At the r²SCAN+SOC level, a neutral Zn vacancy in ZnIn2GeO6 [C2/m] (40-atom cell, from the pure elements) shows a formation energy of 5.74 eV.
At the r²SCAN level, Zr4CuSe4S4 [F-43m] shows a volume of 22.6 Å³ per atom.